We ran ωB97X-D3(BJ) on gaseous ZrCl3(hmds) (name: (bis(trimethylsilyl)amido)trichlorozirconium) and found that its shortest Zr-Cl distance (center to ligand) is 2.334 Å, its longest Zr-Cl distance (center to ligand) is 2.356 Å, its Zr-N distance is 1.978 Å, its smallest Cl-Zr-Cl angle is 103 degrees, its largest Cl-Zr-Cl angle is 118 degrees and its smallest Cl-Zr-N angle is 107 degrees.